compound; space group; system; method; remark; result
Al2O3 on (0001) Al0.25Ga0.75N; -; "O atom (bonded to 2 Al at 1.82 to 1.84 Å and 1 Ga at 1.91 Å; 3.7 Å from the defect's centre; 0.9 Å into the amorphous Al2O3 from the interface at the Ga face (0001) of Al0.25Ga0.75N) at interstitial H (charge +1; 0.7 Å into the amorphous Al2O3 from the interface at the Ga face (0001) of Al0.25Ga0.75N) in a stack"; PBEsol ΔSCF on HSE06 geometries; "atoms' shifts narrowly missed their lab check; one small model of the interface; the glass has partly ordered; a bond of the stack has broken"; "O 1s core-level shift relative to the same atom in the defect-free structure 0.30 eV; contribution of initial-state effects to the oxygen 1s XPS shift compared with the same atom without the defect 0.31 eV; screening part of the defect-induced O 1s core-level shift (same atom, with vs. without the defect) -0.01 eV"
hydroxylated β-Ga2O3(010), with 5.8 terminal OH and 5.8 bridging OH per nm²; -; "O atom (in HOZn; bonded to H and Zn, and to Ga of the surface; accepting an H bond from O) of the adsorbed product of the step O-ZnEt* + H2O → O-Zn(OH)* + C2H6 (earlier: ZnEt2 binds at O-H and loses Et as C2H6), coverage 0.73 per nm²"; PBEsol ΔSCF on r²SCAN+rVV10 geometries; "not checked against measurements; the product may have lower forms"; XPS chemical shift of O 1s vs. O bonded to 2 H in H2O(g) -2.59 eV
a-Al2O3-coated a-InGa3Zn2O8; -; "O atom (bonded to 3 Al at 1.80 to 2.01 Å; 5.1 Å from the defect's centre; 3.2 Å into the amorphous Al2O3 from the interface) at an O vacancy (charge +2; 1.2 Å into the amorphous Al2O3 from the interface) in a stack"; r²SCAN ΔSCF on HSE06 geometries; "atoms' shifts narrowly missed their lab check; one small model of the interface; includes a wider rearrangement of the stack; atoms move off their sites"; O 1s binding energy shift relative to the average inside the defect-free amorphous Al2O3 0.44 eV
bixbyite In2O3; Ia-3; Zr-Ga pair (Zr_In–Ga_In), charge +1, on the In site with 6 O at 2.18 Å and the In site with 6 O at 2.13 to 2.23 Å, atom: O with 1 Zr at 2.08 Å, 1 Ga at 2.11 Å and 2 In at 2.29 Å, 2.1 Å from the defect; r²SCAN ΔSCF; such values missed their lab check; "O 1s binding energy shift with respect to the pristine bulk 0.39 eV; O 1s initial-state CLS vs. defect-free bulk 0.36 eV; core-hole screening component of the oxygen 1s XPS chemical shift vs. the defect-free crystal 0.03 eV"
amorphous phase of In-Ga-Zn-O with 1:4:1 cation stoichiometry; -; "O atom (neighbours Ga at 1.82 Å (which has 4 O), Ga at 1.90 Å (5 O), Ga at 1.96 Å (5 O); 2.24 Å from the defect) at an O vacancy holding one H (charge +1; as H on metal; the missing O was bonded to 1 In and 3 Ga; nearest metals Ga at 1.9 Å, Ga at 2.1 Å, Ga at 2.5 Å, In at 2.5 Å and Ga at 3.2 Å)"; r²SCAN ΔSCF; "not checked against measurements; a learned potential made the glass; without the cell's charged background, about 0.2 eV higher per unit of positive charge"; core-electron binding energy shift ΔCEBE of O 1s from the O mean in the defect-free film 0.17 eV
a-Al2O3-coated a-InGaZn4O7; -; "O atom (bonded to 3 Al at 1.77 to 1.92 Å; 5.0 Å into the amorphous Al2O3 from the interface) in a stack"; r²SCAN ΔSCF on HSE06 geometries; "atoms' shifts narrowly missed their lab check; one small model of the interface"; O 1s XPS peak shift towards higher binding energy from the average position inside the amorphous Al2O3 -0.36 eV
magnesium oxide (MgO); Fm-3m; Li-Al pair (Li_Mg–Al_Mg), charge 0, atom: O with 1 Al at 1.93 Å, 4 Mg at 2.06 to 2.22 Å and 1 Li at 2.18 Å, 1.9 Å from the defect; PBEsol ΔSCF on r²SCAN geometries; such values missed their lab check; O 1s binding energy shift with respect to the pristine bulk 0.07 eV
clean InP(110); -; "O atom (in O3Ru; bonded to Ru, and to P of the surface) of reacted RuO4 (split into O3Ru (on In and P) and O (on In and P)), coverage 0.68 per nm²"; r²SCAN ΔSCF on r²SCAN+rVV10 geometries; "not checked against measurements; other products may be lower"; "O 1s binding energy minus that of O bonded to Ru in gaseous RuO4 -3.21 eV; initial-state term of ΔEB(O 1s) relative to O attached to Ru in RuO4 gas -1.78 eV; final-state contribution to the O 1s core-level shift relative to O bonded to Ru in gas-phase RuO4 -1.43 eV"
amorphous Ga-Zn oxide (Ga:Zn = 1:1); -; "O atom (of a hydroxyl; neighbours Zn at 1.96 Å (which has 4 O), Zn at 2.04 Å (4 O), Zn at 2.12 Å (4 O); H at 0.979 Å; 0.98 Å from the defect) at interstitial H (charge +1; as a hydroxyl; nearest metals Zn at 2.4 Å, Zn at 2.4 Å, Zn at 2.6 Å, Ga at 2.7 Å and Zn at 2.7 Å)"; HSE06 ΔSCF on r²SCAN geometries; "a learned potential made the glass; includes a lasting rearrangement of the glass; without the cell's charged background, about 0.2 eV higher per unit of positive charge"; core-electron binding energy shift ΔCEBE of O 1s from the O mean in the defect-free film 1.54 eV
bare (110)-oriented molybdenum surface; -; O atom (bonded to C) of intact adsorbed Co(CO)3(NO), coverage 0.89 per nm²; RPBE ΔSCF on r²SCAN+rVV10 geometries; "not checked against measurements; a charge-transfer final state, so the main line may lie higher"; BE(O 1s) + Φ(adsorbate-free surface) − BE(O 1s, O bonded to C in Co(CO)3(NO) gas) -3.04 eV
SiO2-on-Si(001) system compressed by 1.5% along both in-plane axes; -; "O atom (bonded to 2 Si at 1.64 to 1.68 Å with an angle of 135°; 3.0 Å from the defect's centre; 0.4 Å into the Si from the interface) at a Si vacancy (charge -1; spin moment 1 μB; 2.1 Å into the Si from the interface) in a stack"; r²SCAN ΔSCF on HSE06 geometries; "atoms' shifts narrowly missed their lab check; one small model of the interface; the mean of any spin-split line; includes this model's interface dipole"; O 1s binding energy shift relative to the average inside the defect-free amorphous SiO2 -2.20 eV
adsorbate-free 4H-SiC(11-20) surface; -; O atom (bonded to H and C) of intact adsorbed acetic acid, coverage 0.93 per nm²; PBEsol ΔSCF on r²SCAN+rVV10 geometries; "not checked against measurements; at best metastable, as a reacted form is lower"; ΔEB(O 1s) referenced to gas-phase AcOH (O bonded to H and C) -2.22 eV